Computed values

When GdFeO3-type lanthanum titanium trioxide (double counting: following, kelvin: 600) is calculated with r2SCAN+DMFT at 600 K, paramagnetic, the paramagnet's largest lasting local moment along one axis by DMFT is 0.89 μB.

When rhombohedral ClCs2 (R-3m, No. 166) (spin-orbit: if heavy) is calculated with DFT (r2SCAN), the phonon-limited resistivity at 300 K along the best direction is 7.52 μΩ cm, the ratio of the highest to the lowest resistivity by direction is 130.31, the phonon-limited resistivity at 77 K by Ziman's formula in r2SCAN, with any correction for spin-orbit coupling is 2.58 μΩ cm, the rise of the phonon-limited resistivity with temperature at 300 K in r2SCAN, with any correction for spin-orbit coupling is 0.339 % per K, the Drude lifetime of the electrons at 300 K in r2SCAN, with any correction for spin-orbit coupling is 111.5 fs and the plasma energy in r2SCAN, with any correction for spin-orbit coupling is 1.98 eV.

When monoclinic SiTa2Te4 (P21/c, No. 14) (temperature: 300) is calculated with r2SCAN+rVV10, the lattice thermal conductivity in its best direction at 300 K by the Boltzmann equation in r2SCAN is 18.37 W/(m K), the mean lattice thermal conductivity with one isotope of each element at 300 K by the Boltzmann equation in r2SCAN is 12.51 W/(m K), the share of the heat-carrying phonons' scattering that is by four-phonon collisions at 300 K by the Boltzmann equation in r2SCAN is 2.6 %, the free path beyond which half of the heat is carried at 300 K by the Boltzmann equation in r2SCAN is 80.1 nm, the lattice thermal conductivity along a at 300 K by the Boltzmann equation in r2SCAN is 2.63 W/(m K) and the lattice thermal conductivity along b at 300 K by the Boltzmann equation in r2SCAN is 16.85 W/(m K).

When trigonal PbNb2O6 (lead niobate) (P-3, No. 147) is calculated with DD-r2SCANH with spin-orbit coupling, the computed band gap is 4.24 eV.

We ran r2SCANh on TlAgS2 (I-42d) and found that its energy of formation is -0.25 eV/atom.

We ran r2SCAN+rVV10 on rhombohedral Ba2O6SbSn (R3m, No. 160) (remark: only rough, in a semimetal) and found that its ratio of the second-greatest to the greatest of the three principal plasma energies is 0.95.

When the (001) surface of BiSc4Si2O4 (I4/mmm) is calculated with DFT (r2SCAN), the work function is 5.38 eV.

We ran DFT (r2SCAN) on cubic Hf3N3O (I-43m, No. 217) and found that its shear modulus is 110 GPa and its Young's modulus is 267 GPa.

When cubic CdNTi3 (Pm-3m, No. 221) is calculated with DFT (r2SCAN), the spin polarisation of the current, negative for the minority spin is 0.00 %, the lowest plasma frequency of any direction is 2.58 eV, the highest plasma frequency of any direction is 2.58 eV, the resistivity times mean free path is 20.1 10⁻¹⁶ Ω m², the resistivity times mean free path, along the best axis is 20.1 10⁻¹⁶ Ω m² and the resistivity times mean free path, along the worst axis is 20.1 10⁻¹⁶ Ω m².

When cubic Ac3As4Au3 (I-43d, No. 220) is calculated with DFT (r2SCAN), the net moment is 0.00 μB/atom.

When rhombohedral Bi2Ca2I2Te (R-3m, No. 166) is calculated with HSE06+D3, the computed least direct gap is 0.95 eV, the density is 5.94 g/cm³ and the energy above competing phases is 60 meV/atom.

When rhombohedral BeO12W6 (R3, No. 146) is calculated with DFT (r2SCAN), the energy of formation is -2.12 eV/atom.